According to SevenNet-l3i5 (machine-learned potential), BeBaPH [P3m1, #156] has a bulk elastic modulus of 68 GPa. According to PET-OMat-S (machine-learned potential), the Ti-Ta-Nb-Al compound Ti₂TaNbAl₁₂ [P4/mmm, #123] has a bulk elastic modulus of 113 GPa. At the r2SCAN meta-GGA level, aluminum indium antimonide (Al₅InSb₆) [P31m, #157] shows a bulk elastic modulus of 54 GPa. At the PET-OMAD-S (machine-learned potential) level, magnesium lead tin selenide (MgPb₃Sn₂Se₆) [P3m1, #156] shows a bulk elastic modulus of 51 GPa. At the MACE-MPA-0 (machine-learned potential) level, the Pt-Ni-Zn compound Pt₂NiZn [I4/mmm, #139] shows a bulk elastic modulus of 196 GPa. According to r2SCAN meta-GGA, BaPtSn3 [Fmm2] has a bulk elastic modulus of 68 GPa. According to MACE-MPA-0 (machine-learned potential), CdCu₂GeSeS₃ [Cm, #8] has a bulk elastic modulus of 62 GPa. At the DFT (PBEsol) level, hafnium iron germanide (HfFeGe) [P4/nmm, #129] shows a bulk elastic modulus of 154 GPa.